Calculated properties

Formula & Symmetry & Functional & Bulk modulus [GPa] \\
\hline
K2GeAs2 & Ibam & r²SCAN+rVV10 & 24 \\
NaLiV2O6 & C2/c & r2SCAN & 44 \\
BaZnF4 & Cmc21 & r2SCAN & 62 \\
TbMg2 Laves phase & - & r2SCAN & 44 \\